Computed values

crystal  symmetry  system  functional  result
La3PdGe3  Imm2  -  HSE06  DOS near E_F (about ±0.2 eV) 0.609 states/eV per atom
Sc3Ir2Ni intermetallic  P4/mmm  (101) surface, slab thickness = 12.0 Å  r²SCAN  DOS near E_F (about ±0.2 eV) 0.408 states/eV per atom
La2SeSTe4  Amm2  ultrathin sheet, 2-layer  MS0  DOS near E_F (about ±0.2 eV) 0.164 states/eV per atom
ScZrPSe  R3m  -  r²SCAN  DOS near E_F (about ±0.2 eV) 0.288 states/eV per atom; average Fermi velocity 3.277 10⁵ m/s
HfNi8 intermetallic  I4/mmm  -  r²SCAN  DOS near E_F (about ±0.2 eV) 0.958 states/eV per atom; spin polarisation near the Fermi level -66.47 %; maximum site-projected spin moment 0.496 μ_B
SnSbTe3  P21/m  -  optPBE-vdW  DOS near E_F (about ±0.2 eV) 0.482 states/eV per atom
Fe2Co2Pd intermetallic  -  (101) slab, thickness ≈ 11 Å, indices referred to the ordered cell, Mn substituted for the outermost Co  r²SCAN  DOS near E_F (about ±0.2 eV) 0.547 states/eV per atom; spin polarisation near the Fermi level -51.89 %; maximum site-projected spin moment 4.061 μ_B
BaCaZn intermetallic  P4/mmm  (110) surface, slab thickness = 10.9 Å  r²SCAN  DOS near E_F (about ±0.2 eV) 1.007 states/eV per atom